AlN(0001), with NH2 on three in four of the top Al atoms and NH3 on the rest, MoO2Cl2 adsorbed, 1.00 nm² cell / r²SCAN+rVV10 (remark: includes a surface proton's move; the polar slab has an unscreened field) / change in the cell's dipole moment on adsorption (positive if its positive end points outward): -1.58 e Å / zero-point correction to the adsorption energy: 0.07 eV / harmonic entropy of adsorption (250 °C, 1 bar): -216 J/(mol K)
TiN(100) (clean surface), (cyclopentadienyl)indium adsorbed, lateral cell area: 1.16 nm² / r²SCAN+rVV10 (remark: its electronic state is in doubt) / change in the cell's dipole moment on adsorption (positive if its positive end points outward): 0.37 e Å / change in work function on adsorption: -0.59 eV / zero-point correction to the adsorption energy: 0.01 eV / harmonic entropy of adsorption (250 °C, 1 bar): -153 J/(mol K)